Computed values

[r2SCAN] VAu₃ (P6₃/mmc) (remark: not the ground state): C13 = 107.6 GPa, C33 = 214.3 GPa, C44 = 32.84 GPa, maximum local spin moment = 2.688 μ_B, Hill-averaged Poisson ratio = 0.406, polycrystalline longitudinal elastic wave velocity vl = 3.369 km/s
[r2SCAN] TaNi4 (R-3m): C13 = 121.1 GPa, C33 = 356.9 GPa, C44 = 69.54 GPa, maximum local spin moment = 0.821 μ_B, Hill-averaged Poisson ratio = 0.349, polycrystalline longitudinal elastic wave velocity vl = 4.970 km/s